We ran HISS on interstitial H next to interstitial N in monoclinic HfO2 [P21/c] (net spin 0 μB at charge +2 and 1 μB at charge +1, in a metastable form at charge +1) (remark: one charge is never the lowest (negative U); the host also self-traps holes; such values missed their lab check) and found that its photon energy of vertical emission on hole capture at charge +1, if radiative is 4.52 eV.
We ran LDA on vacancy-compensated Cr-doped Pca2₁ HfO<sub>2</sub>, Cr on 12.5% of cation sites and vacancies on 3.12% of O sites (stress-free, one quasi-random Hf28Cr4O62 cell, single domain, axis 1 the long one and 3 along the polarization as counted from fluorite) (remark: not checked against measurements) and found that its C44 is 81 GPa, its C55 is 77 GPa and its C66 is 111 GPa.
When zinc blende AlN with Mg on 33.3% of the cation sites and Ta on 16.7% of the cation sites (stress-free, one quasi-random Al24Mg16Ta8N48 cell) is calculated with PBEsol (remark: the same calculation in HSE06 missed its lab check), the theoretical band gap (counting any defect levels) is 0.66 eV.
We ran harmonic transition-state theory on RPBE//rev-vdW-DF2 on BH<sub>2</sub>Cl* → BHCl* + H* on Mo(110) and found that its log10 of the rate constant of the forward reaction in s⁻¹ at 200 °C is 10.8, its log10 of the rate constant of the forward reaction in s⁻¹ at 300 °C is 11.4, its log10 of the rate constant of the forward reaction in s⁻¹ at 400 °C is 11.8, its log₁₀(k_−1/s⁻¹), reverse step, per site with θ = 1 for each reacting adsorbate, T = 300 °C is 9.4 and its log₁₀ of the surface reaction probability per collision from the gas phase at 300 °C is 0.0.
When an In atom (with a share of the trapped electrons; neighbours O at 2.10, 2.14, 2.20 and 2.43 Å; nearest metal Zn at 2.76 Å; 3.35 Å from the defect) at an O vacancy holding one H (charge -1; as H on metal; the missing O was bonded to 1 In, 1 Ga and 2 Zn; nearest metals Zn at 1.9 Å, Zn at 1.9 Å, In at 2.5 Å, Ga at 2.9 Å and In at 3.4 Å) in a-InGaZnO (In:Ga:Zn = 1:1:2) is calculated with r2SCAN (remark: not checked against measurements; a learned potential made the glass; it may ionize in a larger cell; metals trap two of the electrons, and in HSE06 such forms are almost never as stable as charge +1; includes a lasting rearrangement of the glass; without the cell's charged background, about 0.2 eV higher per unit of positive charge; with the core hole its sign may differ), the ΔE<sub>B</sub>(In 1s, initial state) with respect to the pristine-film In average is 0.10 eV and the initial-state ΔBE(In 1s) vs. the same atom without the defect is -0.11 eV.
When the asymmetric Σ3 (110)/(114) tilt boundary about [1-10] in rock-salt-structured MgO is calculated with PBEsol (remark: from thin grains and few k-points, so it can be tenths of an eV off; the two grains' band edges are offset, which narrows the gap), the theoretical band gap is 2.71 eV.
When gaseous BCl3(py)⁺ (doublet, cation of: trichloro(pyridine)boron) is calculated with ωB97X-D3(BJ), the q<sub>Hirshfeld</sub>(B) is 0.13 e, the least positive chlorine partial atomic charge (Hirshfeld) is -0.03 e, the Hirshfeld charge of the most positive chlorine atom is 0.15 e, the Hirshfeld charge on the pyridine ligand is 0.60 e, the Hirshfeld spin density on B is 0.02 and the minimum stockholder (Hirshfeld) spin population at an individual Cl atom is 0.00.
When the reaction P-O + HF → P-F + H-O of one molecule with one P-O bond in borophosphosilicate glass with a 3:2:14 molar ratio of boron to phosphorus to silicon (model composition Si<sub>28</sub>B<sub>6</sub>P<sub>4</sub>O<sub>75</sub>) (at one 1.57 Å bond picked for a low transition state and for a low product, with the attacked P bonded to 4 O, and the leaving O to 1 P and 1 Si at an angle of 151° to the bond, at the transition state) is calculated with r²SCAN+rVV10 (remark: the glass is a bond-switching model; other bonds change too; the highest of 2 saddles; the H passes by way of another atom; a higher saddle may lie on the way), the q<sub>Bader</sub>(attacked P) is 3.78 e, the Bader charge on the leaving O atom is -1.51 e, the Bader charge of the fluorine from the molecule is -0.81 e and the atoms-in-molecules (AIM) net charge of the transferred hydrogen is 0.69 e.
When the Σ65 (740)[001] symmetric tilt grain boundary in fcc Ir is calculated with r²SCAN + Landauer transport (remark: this method missed its lab check; may not be converged), the specific resistance is 0.545 fΩ m², the R̄ is 52.7 % and the G/A (Landauer) is 0.9673 ×10¹⁵ S/m².
We ran HSE06 on r²SCAN geometries on a Zn atom (bonded to 4 O; 2.94 Å from the defect) at an O vacancy holding one H (charge -1; as H on metal; the missing O was bonded to 1 Ga and 3 Zn; nearest metals Zn at 1.5 Å, Zn at 1.6 Å, Zn at 1.8 Å, Zn at 2.0 Å and Zn at 3.3 Å) in amorphous GaZnO_x (Ga/Zn = 1/2) (remark: such values missed their lab check; a learned potential made the glass; metals trap two of the electrons, and in HSE06 such forms are almost never as stable as charge +1) and found that its ⁶⁷Zn quadrupolar coupling constant C_Q is 27.1 MHz.
When indium vacancies in InN (charge -3, no free-carrier scattering, 1e20 defects/cm³, averaged over directions) is calculated with PBEsol (partly with r²SCAN force constants) + T-matrix and Boltzmann transport (remark: the same calculation in r2SCAN missed its lab check on dopants that give free carriers; the defect's scattering is probably a little low; the host's gap nearly or wholly closes in this functional; a lower structure may have been missed; this charge state may not be the stable one), the lattice contribution to the thermal conductivity at 200 K is 41.3 W m-1 K-1, the lattice contribution to the thermal conductivity at 400 K is 26.3 W m-1 K-1 and the lattice contribution to the thermal conductivity at 600 K is 20.1 W m-1 K-1.
We ran r²SCAN+rVV10//rev-vdW-DF2 on adsorbed CH<sub>2</sub>N on the Mo–Si-terminated t-MoSi<sub>2</sub>(110) surface (t = tetragonal) (remark: the same calculation in rev-vdW-DF2 missed its lab check) and found that its formation energy relative to CH<sub>4</sub>(g), NH<sub>3</sub>(g) and H<sub>2</sub>(g) is 0.64 eV.
When Bi substituting for As at the (111) coherent twin boundary in BAs [F-43m] (a rotation twin, charge 0) is calculated with r²SCAN (VASP) (remark: not checked against measurements), the segregation energy at the site closest to the fault plane (negative = bound) is -0.104 eV and the change in the fault energy per 1% of sites (of the As sites, estimated for a dilute random solution) is -0.4 mJ/m².
When the reaction Ge2H6 → GeH2(GeH3)* + H* (opening one of the surface's Si-Si bonds) on H-capped silicon (100)-(2×1) surface, one H on each atom of the dimers (1.18 nm² cell, gas at 10 Pa) is calculated with transition-state theory on r²SCAN+rVV10 (remark: this method missed its lab check on sticking probabilities), the base-10 logarithm of the per-site net rate in s⁻¹ at 150 °C, assuming no competing reactions is -21.9, the base-10 logarithm of the per-site net rate in s⁻¹ at 250 °C, assuming no competing reactions is -17.6, the base-10 logarithm of the per-site net rate in s⁻¹ at 350 °C, assuming no competing reactions is -14.6 and the base-10 logarithm of the per-site net rate in s⁻¹ at 450 °C, assuming no competing reactions is -12.4.
When the gas-phase DI channel e⁻ + CHClBr<sub>2</sub> → 2e⁻ + CHBr<sub>2</sub>⁺ + Cl is calculated with r²SCAN-D4//ωB97X-D3(BJ), the thermochemical threshold at 0 K is 11.14 eV.
We ran HSE06 on r²SCAN geometries on an O vacancy (charge +1; the missing O was bonded to 2 In and 1 Ga; nearest metals Ga at 2.0 Å, In at 2.1 Å, In at 2.2 Å, Ga at 3.7 Å and In at 3.7 Å) in amorphous InGaO_x (In/Ga = 1/1) (remark: not checked against measurements; a learned potential made the glass; this form is never the stable one in HSE06) and found that its standard deviation of the complete electron paramagnetic resonance line shape from hyperfine coupling to indium, gallium and hydrogen nuclei is 121.9 mT, its standard deviation σ of the entire In, Ga and H hyperfine pattern in ESR after removing the nucleus with the largest contribution is 65.3 mT and its spin participation ratio (as a fraction of a cell of about 180 atoms) is 0.064.
When L21 GaNbNi<sub>2</sub> (r2SCAN structure) is calculated with HSE06 + Boltzmann transport with a constant relaxation time (remark: the same calculation in r2SCAN missed its lab check on Hall coefficients for a constant mean free path; the lattice has imaginary phonons at 295 K in one or more functionals), the ordinary R<sub>H</sub> at 295 K (low-field limit, negative if electron-like) is 1.98 ×10⁻¹⁰ m³/C.
We ran r²SCAN with HSE06 band edges on interstitial Mg in C [Fd-3m] (remark: the carriers may be the host's own; a lower state may be missing; the host's gap may be too narrow) and found that its E(1+/0) - E<sub>VBM</sub> is 3.10 eV and its E<sub>CBM</sub> - E(1+/0) is 2.20 eV.
When the gas-phase reaction SnMe3(OSiMe3) → SnMe3 + OSiMe3 is calculated with a collision-limit estimate on ωB97M-V//PBE0-D3(BJ) (remark: not checked against measurements), the maximum possible log10 k∞ at 200 °C, k∞ in s⁻¹ is -27.3, the maximum possible log10 k∞ at 300 °C, k∞ in s⁻¹ is -19.1 and the maximum possible log10 k∞ at 400 °C, k∞ in s⁻¹ is -13.4.
When a (11-20) slab of GaN [P6<sub>3</sub>mc] (wurtzite structure, 19.1 Å slab, relaxed in the 1×1 cell, cut between atomic planes 1.59 Å apart, with Ga and N outermost on both sides, for the Ga atom 1.55 Å below the outermost atom) is calculated with r2SCAN, the vertical shift from the bulk lattice site (positive towards the vacuum) is 0.05 Å, the displacement parallel to the surface from the ideal bulk site is 0.02 Å, the net Bader charge is 1.63 e and the shortest Ga-N interatomic distance is 1.919 Å.
We ran r2SCAN on an O atom (bonded to 1 In and 2 Zn; 3.13 Å from the defect) at an O vacancy (charge +2; the missing O was bonded to 3 In and 1 Ga; nearest metals In at 2.2 Å, Ga at 2.2 Å, In at 2.4 Å, In at 2.9 Å and Zn at 3.5 Å) in am-InGaZnO<sub>4</sub> (remark: such values missed their lab check; a learned potential made the glass) and found that its ¹⁷O C_Q is -3.20 MHz and its electric field gradient asymmetry parameter is 0.18.
We ran PBE0-D3(BJ)//ωB97X-D3(BJ) on the gas-phase dissociative ionization e⁻ + TiCp(NMe2) → Ti(NMe2) + Cp⁺ + 2 e⁻ (remark: not checked against measurements; a ground state's spin is unsure) and found that its thermochemical threshold at 0 K is 12.50 eV.
When the intermediate in the aqueous cleavage of the Si-O bond of Si(CH3)3-OSiH3 (a cluster model of a low-k organosilicate) by HF (3 further explicit waters, etchant at 1 mol/L, associative path; at this point: adduct) is calculated with B3LYP-D4/C-PCM, the Si(central)–O(leaving) bond length is 1.857 Å, the internuclear separation R(Si–F) of the new bond is 1.953 Å and the angle of the new bond relative to the bond to the leaving group is 171 deg.
We ran PBEsol on rescaled r²SCAN geometries (VASP) on Ti_Si at a single Shockley stacking fault (1SSF) of type (3,1) on (0001) in SiC [P6<sub>3</sub>mc] (4H polytype, Zhdanov numbers counted towards the Si face, charge 0, relative to its cubic site in the bulk) (remark: not checked against measurements) and found that its relative energy of the site in a cubic-stacked layer 0.9 Å from the fault centre towards the anion-terminated face is 0.075 eV, its segregation energy in a hexagonally stacked layer 1.6 Å from the fault centre towards the cation face is 0.063 eV and its segregation energy in a hexagonally stacked layer 4.1 Å from the fault centre towards the cation face is -0.008 eV.